DFT results

r²SCAN+rVV10 gives the (0001) surface of CsPd3Tl2 (space group P-3m1) a γ_surf of 0.44 J m⁻².
r²SCAN+rVV10 gives BaSr₂Pt₃(010) (space group Cmcm, No. 63) a work function φ of 1.92 eV.
PBE with harmonic solubility and trapping predicts that H in W with 10 ppm Hf at 295 °C has a log10 of the apparent solubility constant in mol/(m³ Pa^(1/2)) of -9.15.
r²SCAN+rVV10 predicts that PtTe(0001) (space group R3̄m, No. 166) has a work function φ of 4.77 eV.
HSE06 hybrid DFT gives Er₂Se₂S (space group Immm, No. 71) (remark: 4f levels left out) a calculated bandgap energy of 1.69 eV.
r2SCAN meta-GGA predicts that Mg₂Au₃PaO₆ (space group C2/m, No. 12) has a ΔEf of -2.12 eV atom⁻¹.
r²SCAN+rVV10 gives SrMo₂N₃(112̄1) (space group P6̄m2, No. 187) a γ_surf of 1.13 J m⁻².
HSE (33% exact exchange) defect energies in mass action predicts that GaAs doped to 10^19.2 cm⁻³ with beryllium, grown at 900 °C in 10^−1 bar of hydrogen with the anion chemical potential a fraction 0.7 of the way from the anion-poor to the anion-rich limit, and subsequently annealed at 400 °C has a log10 of the hole concentration in cm⁻³ of 19.20 and a dopant chemical potential relative to saturation of -0.346 eV.
rev-vdW-DF2 predicts that CaTiCl₆ (space group R3̄, No. 148) has a cell volume per atom of 24.6 A^3/atom.
VASP (PBEsol) gives 4H-SiC with aluminum doping of 10^20.5 cm⁻³ for a growth temperature of 1900 °C and an anion share of 0.8 a log10 of the hole concentration in cm⁻³ of 20.50, a thermal ionisation energy of the acceptor of 0.160 eV, a log₁₀ of the solute saturation concentration in cm⁻³ of 20.40 and a dopant chemical potential relative to saturation of 0.0857 eV.
r2SCAN meta-GGA gives Ir₂TiSn (space group Fm3̄m, No. 225) a ΔEf of -0.45 eV atom⁻¹.
r2SCAN meta-GGA predicts that Si: the Si(001) surface with 4 O added, structure 59f481 has an energy relative to the initial configuration of -3.25 eV.
r2SCAN meta-GGA gives MgH₂F₄ (space group Fdd2, No. 43) a ΔEf of -2.57 eV atom⁻¹.
r²SCAN+rVV10 gives CeRhSb (space group P63/mmc) a theoretical density of 8.77 g/cc, a ΔE vs. competing phases of 64 meV atom⁻¹, a cohesive energy of the solid of 5.33 eV atom⁻¹ and a DOS at EF of 1.15 per eV per atom.
r2SCAN meta-GGA gives InBS₃ (space group Cc, No. 9) a theoretical density of 3.85 g/cc, a ΔE vs. competing phases of 82 meV atom⁻¹ and a cohesive energy of the solid of 4.04 eV atom⁻¹.
HSE (25% exact exchange in Si, 33% in Ge) gives Ge grown at 750 °C and doped with Ga to 10^20.15 cm⁻³ a thermal ionisation energy of the acceptor of 0.00983 eV.